A Ga atom (bonded to 4 O; 3.98 Å from the defect) at an O vacancy (charge 0; the missing O was bonded to 1 In, 1 Ga and 2 Zn; nearest metals In at 1.7 Å, Ga at 1.7 Å, Zn at 2.4 Å, Zn at 2.8 Å and In at 3.6 Å) in amorphous InGaZnO4 was studied in HSE06 on r²SCAN geometries (remark: such values missed their lab check; a learned potential made the glass), where its ⁷¹Ga quadrupolar coupling constant C_Q equals 15.6 MHz.
Within DFT-HSE06, interstitial O in amorphous In-Zn oxide (In:Zn = 1:3) (at a site where it rests at charge 0 as a peroxide ion, with O bonded to Zn at 2.12 Å, In at 2.16 Å, and O bonded to Zn at 1.99 Å, Zn at 2.04 Å, Zn at 2.13 Å, Fermi level at the conduction band minimum, against ½O2) (remark: a learned potential made the glass; not checked against measurements, and a related check on crystals missed; one site in one model) is found to have a defect formation energy, q = 0 of 0.70 eV and a defect formation energy, q = -2 of -0.60 eV.
gaseous Fe(OH)2 (name: dihydroxoiron) was studied in ωB97M-V//ωB97X-D3(BJ) (remark: not checked against measurements), where its vertical IE equals 9.52 eV, its adiabatic ionization potential equals 9.17 eV, its vertical electron affinity equals 0.91 eV, its adiabatic EA equals 1.07 eV and its anion VDE equals 1.21 eV.
Within ωB97M-V//ωB97X-D3(BJ), gaseous VCp (name: (cyclopentadienyl)vanadium) (remark: not checked against measurements) is found to have a vertical electron affinity of 0.33 eV.
The reaction O-Si(OEt)3* + H → O-Si(OEt)2(OCHMe)* + H2 (hydrogen abstraction by a radical; following O-H* + Si(OEt)4 → O-Si(OEt)3* + EtOH; the grafted Si is bonded to one O of the surface) on (101)-oriented alpha-cristobalite SiO2 with a silanol number of 4.9 OH/nm2 (all single silanols) (cell area 1.63 nm²) was studied in r²SCAN+rVV10 (remark: not checked against measurements), where its activation energy from the adsorbed state equals 0.08 eV, its ΔE‡ relative to separated reactants equals 0.06 eV, its activation barrier for the reverse reaction, starting from the adsorbed products equals 0.47 eV and its largest energy rise from any state to any later state along the reaction coordinate, including product desorption equals 0.08 eV.
A surface W atom (bonded to H and 10 W, and to C and Ga of the adsorbate; level with the adsorbate-free surface's top heavy atom) beside reacted GaEt3 (split into C4H10Ga (on W) and C2H5 (on W)) on adsorbate-free W(110) (adsorption density 0.88 nm⁻²) was studied in r²SCAN on r²SCAN+rVV10 geometries (remark: other products may be lower), where its net Bader charge of the tungsten atom in the ground state equals 0.22 e and its Bader charge on W in the core-hole state, including the charge of the hole equals -0.38 e.
Ge in place of Zr at the 180° domain wall on (010) in polar orthorhombic (Pca21) ZrO2 (with the tetragonal pattern kept and the polar layers in register, charge 0, defect at (0, 0, 0) of the non-polar parent's cell, one defect per 54 Å² of wall, wall moving with oxygen staying in its cation tetrahedron) was studied in r²SCAN+rVV10 (remark: not checked against measurements; the wall slides freely from some places), where its easier-direction activation barrier for a domain-wall step across the defect equals 0.037 eV, its energy barrier for the DW to step through the point defect, hard direction of motion equals 0.278 eV, its overall energy barrier for the domain wall to pass the defect, easier direction equals 0.781 eV and its overall DW propagation barrier across the defect site (harder direction) equals 0.781 eV.
intermetallic Na2CdPb (space group F-43m, #216) (after r2SCAN structural relaxation) was studied in HSE06 + Boltzmann transport with a constant mean free path (remark: not checked against measurements), where its transverse orbital magnetoresistance Δρ/ρ at Bλ = 100 T nm (averaged over three axes) equals 4.4 %, its transverse orbital magnetoresistance Δρ/ρ at Bλ = 1000 T nm (averaged over three axes) equals 170 %, its longitudinal Lorentz-force magnetoresistance Δρ/ρ_0 (three-axis mean, B × mean free path = 100 T nm) equals 3.9 % and its longitudinal Lorentz-force magnetoresistance Δρ/ρ_0 (three-axis mean, B × mean free path = 1000 T nm) equals 86 %.